Formula; Symmetry; Functional; Result
V4Au5N3(0001); P-6m2; r2SCAN; surface energy 0.63 J/m²
BaCd2Sb2; Pnma; r2SCAN; net magnetic moment 0.00 μB per atom
HfTeS; C2/m; r2SCAN; volume 28.7 Å³ per atom
Sr6NiIn2; P-62m; r2SCAN; "density 4.02 g/cm³; energy above competing phases 113 meV/atom; cohesive energy 2.45 eV/atom; states at Fermi level 1.02 per eV per atom"
calcite-type AlBO3; R-3c; r2SCAN; change of the gap with temperature near 300 K at a fixed lattice, with r2SCAN's phonons -0.431 meV/K
Be6TiGe2O12; P-1; r2SCAN, Reuss's bound at 300 K; Reuss bulk modulus at 300 K by r2SCAN 161.0 GPa
KTlGa2Te3; P2/m; r2SCAN; electronic permittivity by r2SCAN 8.45
MgTaVCoIr2Sb3; Pna2_1; r2SCAN; formation energy -0.15 eV per atom